1. Pt₃Be₂ (10-12) surface in P-3m1, #164: RPBE (remark: on (10−12), next to Be and Pt) final-state energy E_FS for O₂ dissociation (adjacent fragments, RPBE) -3.74 eV